Simulation summary

Task: estimate the mTASK result for In2AlPSb2 [Cm] (pressure: 4 GPa).
Answer: computed band-gap energy 1.51 eV

Task: estimate the HSEsol result for PbSi3Ge4 [Pm].
Answer: computed band-gap energy 0.37 eV